DFT results

| Crystal | Symmetry | Method | Remark | Result |
|---|---|---|---|---|
| tetragonal Cr1 Pt1 Zr2 | P4/mmm | r²SCAN with spin–orbit coupling | - | magnetic anisotropy energy density 0.16 MJ/m³; MAE 0.071 meV per magnetic atom |
| PbPmInBr6 | P-31c | HSE06 | 4f levels left out | theoretical E_g (with SOC) 3.11 eV; theoretical lowest direct bandgap including spin-orbit interaction 3.11 eV |